Computed values

* ordered Hf0.25Zr0.75As0.125P0.875 in P4/mmm, No. 123, two widely spaced dopants: HSEsol density of states within about 0.4 eV of the Fermi level 0.368 states/eV per atom
* ScInCrF6 in C2: PBEsol largest spin moment on one atom 3.200 μB
* PtTe (101) surface in P42/mmc, No. 131, film 10.2 angstroms in thickness: optB88-vdW (remark: doubtful: it includes the strain energy of another functional's geometry) surface energy 0.7 J/m2
* NiTeS2 in R-3m, (11-20) surface, 6.8 Å film: HSE06 density of states within about 0.2 eV of the Fermi level 0.428 states/eV per atom
* ZnPd2Pt9 in P4/mmm, No. 123: r2SCAN density of states within about 0.4 eV of the Fermi level 1.146 states/eV per atom
* Al6AuBa in P4/mmm, No. 123, neutral Al self-interstitial, supercell of 32 atoms: r2SCAN density of states within about 0.4 eV of the Fermi level 0.257 states/eV per atom
* WNb2S4Se2, P atom occupying a Se lattice site in a sheet, on 1 of 8 sublattice sites: HSEsol density of states within about 0.4 eV of the Fermi level 0.350 states/eV per atom
* ordered Zn0.25Cd0.75S0.25Te0.75 in R3m, No. 160: PBEsol energy of formation -0.4 eV/atom
* HfZr2N in Cmc21, (100) surface, 6.4 Å film: MACE-MPA-0 (machine-learned potential) surface energy 2.0 J/m2
* Ba2SeTe in R-3m, (11-20) surface, 9.5 Å film: HSE06 surface energy 0.5 J/m2
* Ba3FeBi2O9 in P-3m1: HSE06 density of states within about 0.4 eV of the Fermi level 0.064 states/eV per atom, spin polarisation near the Fermi level -40.14 %, largest spin moment on one atom 4.093 μB
* IrHf2Si2 (100) surface in Immm, No. 71, film 3.8 angstroms in thickness: TM density of states within about 0.2 eV of the Fermi level 0.920 states/eV per atom